Calculated properties

AlB4N3P2 (space group #44) / r2SCAN meta-GGA / lowest optical phonon at the zone centre (negative if imaginary): 116.2 cm⁻¹
Cs2Rb2OAt2 (space group #139) / PET-MAD-S 1.6+D3(BJ) (machine-learned potential) / lowest optical phonon at the zone centre (negative if imaginary): 27.56 cm⁻¹
ordered PtSi0.75Ge0.25 (space group #6), [001] axis strained uniaxially by -1% / DFT (PBEsol) / lowest optical phonon at the zone centre (negative if imaginary): 13.96 cm⁻¹
Zr6AgIn (space group Pm-3) / HSE12 / lowest optical phonon at the zone centre (negative if imaginary): 92.17 cm⁻¹
calcite CaCO3 (space group R-3c) / DFT (PBEsol) / lowest optical phonon at the zone centre (negative if imaginary): 98.34 cm⁻¹
ordered Hf0.5Zr0.5Li (space group #99) / MACE-MPA-0 (machine-learned potential) / lowest optical phonon at the zone centre (negative if imaginary): 114.1 cm⁻¹
Ba2AlAu (space group #156) / MACE-MPA-0 (machine-learned potential) / lowest optical phonon at the zone centre (negative if imaginary): 25.13 cm⁻¹
Co2Zn2Si (space group P-3m1) / DFT (PBEsol) / lowest optical phonon at the zone centre (negative if imaginary): 146.9 cm⁻¹ / resistivity from phonons at 300 K (in the basal plane): 12.33 μΩ cm / resistivity from phonons at 300 K (along c): 24.96 μΩ cm / electron-phonon coupling constant λ: 0.229 / electrons' mean free path at 300 K: 8.339 nm
CaCuPtSi2 (space group #119), +2.4% (001) biaxial strain, out-of-plane dimension fixed / PET-OMAD-S (machine-learned potential) / lowest optical phonon at the zone centre (negative if imaginary): 74.65 cm⁻¹
MoRh (space group #187) / HSE06 hybrid DFT / lowest optical phonon at the zone centre (negative if imaginary): 158.0 cm⁻¹
LaCuGa2Al4 (space group #123) / PET-MAD-S 1.6 (machine-learned potential) / lowest optical phonon at the zone centre (negative if imaginary): 83.89 cm⁻¹
LiRhF4 (space group Cmmm), +2.4% uniaxial strain along [010] / SG4 / lowest optical phonon at the zone centre (negative if imaginary): 56.98 cm⁻¹
Ti3Co2Ag3 (space group #189) / PET-OMat-S (machine-learned potential) / lowest optical phonon at the zone centre (negative if imaginary): 47.41 cm⁻¹
CdSnS2 (space group #12), (001) in-plane biaxial strain of -1.2% / DFT (PBEsol) / lowest optical phonon at the zone centre (negative if imaginary): 71.18 cm⁻¹
ordered Mg0.25Cd0.25Zn0.5S (space group #111), (001) in-plane biaxial strain of +2% / PET-OMAD-S (machine-learned potential) / lowest optical phonon at the zone centre (negative if imaginary): 68.41 cm⁻¹
ZrHfPt (space group P4/nmm) / HSE06 hybrid DFT / lowest optical phonon at the zone centre (negative if imaginary): 67.45 cm⁻¹